{"formula": "Nb2VMo", "sg": "Fm-3m", "case": "(110) surface, 11.2 Å film", "xc": "r2SCAN", "average nearest-neighbour interatomic distance [Å]": 2.703, "vertical distance between the film's topmost and bottommost nuclei [Å]": 8.936, "shortest interatomic distance [Å]": 2.671}
{"formula": "V5Al4", "sg": "#139", "case": "(110) slab, 6.1-Å-thick slab", "xc": "r2SCAN", "average nearest-neighbour interatomic distance [Å]": 2.572, "vertical distance between the film's topmost and bottommost nuclei [Å]": 4.007, "shortest interatomic distance [Å]": 2.501}
{"formula": "BaPtZnIn", "sg": "R3m", "case": "(11-20) surface, 4.5 Å film", "xc": "r2SCAN", "average nearest-neighbour interatomic distance [Å]": 2.739, "vertical distance between the film's topmost and bottommost nuclei [Å]": 3.335, "shortest interatomic distance [Å]": 2.477}
{"formula": "ZrTeSe4", "sg": "#12", "case": "freestanding sheet, N = 2 layers", "xc": "HSE06+D3", "average nearest-neighbour interatomic distance [Å]": 2.707, "z_max − z_min of the atomic positions [Å]": 9.456, "mean interlayer d-spacing [Å]": 6.288}
{"formula": "IrSn4", "sg": "Ccce", "case": "(010) surface, 17.2 Å film", "xc": "r2SCAN", "average nearest-neighbour interatomic distance [Å]": 2.743, "vertical distance between the film's topmost and bottommost nuclei [Å]": 14.62, "shortest interatomic distance [Å]": 2.700}
{"formula": "Mg3VRh4", "sg": "#123", "case": "(110) slab, 6.5-Å-thick slab", "xc": "r2SCAN", "average nearest-neighbour interatomic distance [Å]": 2.570, "vertical distance between the film's topmost and bottommost nuclei [Å]": 4.622, "shortest interatomic distance [Å]": 2.437}
{"formula": "FeAs4", "sg": "C2/m", "case": "(010) surface, 11.2 Å film", "xc": "r2SCAN", "average nearest-neighbour interatomic distance [Å]": 2.360, "vertical distance between the film's topmost and bottommost nuclei [Å]": 9.612, "shortest interatomic distance [Å]": 2.324}
{"formula": "GdS2", "sg": "#14", "case": "(001) slab, 11.6-Å-thick slab", "xc": "PBEsol", "average nearest-neighbour interatomic distance [Å]": 2.483, "vertical distance between the film's topmost and bottommost nuclei [Å]": 9.971, "shortest interatomic distance [Å]": 2.152}